According to HSE06 on r2SCAN geometries, interstitial nitrogen atom at a 90° Shockley partial dislocation in Si [Fd-3m, No. 227] (Burgers vector 1/6⟨112⟩, line along ⟨110⟩, glide plane (111), core structure: glide set, with the double-period reconstruction, one defect per 15.4 Å of line) (remark: the same calculation in r2SCAN missed its lab check) has a binding energy to the dislocation (positive if they attract, charge 0) of 1.73 eV, a binding energy to the dislocation (positive if they attract, charge +1) of 1.70 eV and a binding energy to the dislocation (positive if they attract, charge -1) of 1.56 eV.